Formula, Space group, System, Method, Néel temperature by the fit to orders in HSE06 [K]
RbFeO2 (rubidium ferrite), Pna21, transition: Néel, "HSE06 fit to orders, Monte Carlo", 784